## Al3PAs2 (space group I-4m2)
DFT-PBEsol results
E_onset (α = 10 μm⁻¹): 2.798 eV
reflectance at 589 nm: 31.64 %
refractive index n (λ = 589 nm): 3.571
589 nm extinction coefficient: 0.008
refractive index n (λ = 193 nm): 1.088
193 nm extinction coefficient: 2.655

## tetragonal ordered Sn0.125Ge0.25Si0.625 (space group I-42m)
DFT-PBEsol results
E_onset (α = 10 μm⁻¹): 1.914 eV
reflectance at 589 nm: 48.31 %
refractive index n (λ = 589 nm): 5.399
589 nm extinction coefficient: 0.911
refractive index n (λ = 193 nm): 0.761
193 nm extinction coefficient: 2.432

## chalcopyrite ZnSiAs2 (space group I-42d), Sn substituting for Si, 1 in 8
DFT-PBEsol results
E_onset (α = 10 μm⁻¹): 1.831 eV
reflectance at 589 nm: 44.92 %
refractive index n (λ = 589 nm): 4.761
589 nm extinction coefficient: 1.178
refractive index n (λ = 193 nm): 1.190
193 nm extinction coefficient: 2.528

## ZnInNO (space group Pca21)
DFT-PBEsol results
E_onset (α = 10 μm⁻¹): 1.849 eV
reflectance at 589 nm: 19.37 %
refractive index n (λ = 589 nm): 2.408
589 nm extinction coefficient: 0.576
refractive index n (λ = 193 nm): 1.853
193 nm extinction coefficient: 1.199

## orthorhombic ordered In0.2Al0.8Sb (space group Imm2)
MGGAC results
E_onset (α = 10 μm⁻¹): 2.921 eV
reflectance at 589 nm: 28.95 %
refractive index n (λ = 589 nm): 3.329
589 nm extinction coefficient: 0.003
refractive index n (λ = 193 nm): 1.017
193 nm extinction coefficient: 2.394

## rhombohedral In6TeO12 (space group R-3), point defect S_O (2-fold site), 8.33% S
TASK results
E_onset (α = 10 μm⁻¹): 3.820 eV
reflectance at 589 nm: 12.04 %
refractive index n (λ = 589 nm): 2.062
589 nm extinction coefficient: 0.002
refractive index n (λ = 193 nm): 2.175
193 nm extinction coefficient: 0.560

## orthorhombic Mg2AgGaSe2S2 (space group Fmm2)
DFT-PBEsol results
E_onset (α = 10 μm⁻¹): 2.758 eV
reflectance at 589 nm: 23.00 %
refractive index n (λ = 589 nm): 2.832
589 nm extinction coefficient: 0.165
refractive index n (λ = 193 nm): 2.375
193 nm extinction coefficient: 1.899

## BaAu2GeS2Se2 (space group P21212)
DFT-HSE06 results
E_onset (α = 10 μm⁻¹): 3.257 eV
reflectance at 589 nm: 19.65 %
refractive index n (λ = 589 nm): 2.592
589 nm extinction coefficient: 0.014
refractive index n (λ = 193 nm): 2.354
193 nm extinction coefficient: 1.702

## RbCsAu4P2 (space group F222)
r²SCAN+rVV10 results
E_onset (α = 10 μm⁻¹): 1.516 eV
reflectance at 589 nm: 41.57 %
refractive index n (λ = 589 nm): 3.123
589 nm extinction coefficient: 2.092
refractive index n (λ = 193 nm): 1.566
193 nm extinction coefficient: 1.057

## monoclinic Hg2Zn8S2Te5Se3 (space group C2)
optPBE-vdW results
E_onset (α = 10 μm⁻¹): 1.608 eV
reflectance at 589 nm: 31.54 %
refractive index n (λ = 589 nm): 3.391
589 nm extinction coefficient: 0.729
refractive index n (λ = 193 nm): 1.695
193 nm extinction coefficient: 2.246

## monoclinic Sn4Hg2S3Te3 (space group Pm)
PBE0-1/3 results
E_onset (α = 10 μm⁻¹): 2.337 eV
reflectance at 589 nm: 41.87 %
refractive index n (λ = 589 nm): 4.666
589 nm extinction coefficient: 0.063
refractive index n (λ = 193 nm): 1.317
193 nm extinction coefficient: 2.077

## orthorhombic Ag2ZnZrSe4 (space group Fmm2)
DFT-r2SCAN results
E_onset (α = 10 μm⁻¹): 2.365 eV
reflectance at 589 nm: 30.43 %
refractive index n (λ = 589 nm): 3.453
589 nm extinction coefficient: 0.156
refractive index n (λ = 193 nm): 1.907
193 nm extinction coefficient: 1.329